Simulation summary

crystal & symmetry & system & theory & work function [eV] \\
\hline
Ni$_{2}$ZrGe$_{2}$ (100) & P4/nmm & 3.8 Å film & DFT (r2SCAN) & 4.5 \\
YScIrNi (110) & F$\bar{4}$3m & 6.9 Å film & v2-sregTM & 3.7 \\
NbVMo$_{2}$B$_{4}$ (010) & Amm2 & 7.9 Å film & HISS & 4.2 \\
Pb2SnSTe2 & P-3m1 & (11-20) surface, 6.6 Å film & DFT (r2SCAN) & 4.2 \\